molecular O<sub>2</sub> interstitial defect in low-density a-InGaZnO<sub>4</sub> (5.53 g/cc), adjacent to a void, where the charge 0 state is a triplet O<sub>2</sub> molecule with no metal bound to either O by r2SCAN (remark: a learned potential made the glass; not checked against measurements, and a related check on crystals missed; one site in one model; includes a lasting rearrangement of the glass; in a larger cell the conduction band may take its electrons) -> trap depth E<sub>c</sub> − E<sub>t</sub> (-2/-1) -0.07 eV